DFT results

| formula | space group | system | method | result | experiment |
|---|---|---|---|---|---|
| LiLuSTe (11-20) surface | P3m1, trigonal | d_slab = 10.2 Å | HSE | mean distance to the nearest neighbour 2.530 Å; distance between the film's outermost nuclei 8.885 Å; shortest distance between two atoms 2.330 Å | - |
| Pb7S3Se3Te | Cm, monoclinic | Na_Pb defect (site 2 of 7), 1 out of 21 | DFT-LDA | theoretical widest gap near the Fermi level 0.449 eV; theoretical gap between filled and empty levels 0.000 eV | - |
| Ba2PdZn3Ga4 intermetallic | P-4m2, tetragonal | Ga_Zn[0] defect (4-fold site), 30-atom supercell | HSE | density of states within about 0.4 eV of the Fermi level 0.384 states/eV per atom | - |
| tantalum titanium phosphide TaTi3P4 | C2, monoclinic | - | SOGGA | density of states within about 0.4 eV of the Fermi level 0.817 states/eV per atom | - |
| MgMn2Rh3 | P4/mmm | - | r²SCAN+rVV10 | net magnetic moment 1.35 μB/atom | - |
| In4AlGa5As8Bi2 | C2 | - | GGA-PBEsol | volume 26.7 Å³/atom | - |
| bridgmanite (MgO3Si) | - | H_O defect (4-fold site), 1 out of 24 | HSE | theoretical widest gap near the Fermi level 5.010 eV; theoretical gap between filled and empty levels 1.733 eV; net spin moment of the cell 1 μB; largest spin moment on one atom 0.117 μB | undoped MgO3Si (enstatite, Pbca): band gap = 8.8 eV (300 K, normal-incidence specular reflectance) |
| platinum tin silicide Pt2SnSi2 | P6_3/mmc, hexagonal | Ga_Sn defect, 1 out of 8 | r²SCAN | density of states within about 0.4 eV of the Fermi level 0.280 states/eV per atom | - |
| As2C2HfTa3 | P3m1, trigonal | - | PET-OMat-S (machine-learned potential) | formation energy -0.71 eV/atom | - |
| magnesium cadmium mercury telluride MgCd2Hg2Te5 | Imm2, orthorhombic | (010)-oriented surface, d_slab = 4.6 Å | GGA-PBEsol | ionization energy 5.29 eV | - |
| Br6CaCsSb (11-20) surface | P312, trigonal | d_slab = 7.3 Å | HSE | electron affinity 3.60 eV | - |
| Ta6Mo5Co | Immm | (001) surface, 6.7 Å film | WC | net magnetic moment 0.09 μB/atom | - |
| ordered IrIn0.5Ga0.5 | P4/mmm, tetragonal | - | GGA-PBEsol | volume 15.1 Å³/atom | - |
| FeLiO4Si | Pc, monoclinic | - | HSE | theoretical widest gap near the Fermi level 4.331 eV; theoretical gap between filled and empty levels 4.331 eV; largest spin moment on one atom 4.011 μB | - |
| WMoS3Se | Cm | sheet, 5 layers | MACE-MPA-0+D3(BJ) (machine-learned potential) | cleavage energy 0.52 J/m2 | - |
| Ta4Pt4Al3In intermetallic | P-43m, cubic | - | r²SCAN+SOC | formation energy -0.72 eV/atom | - |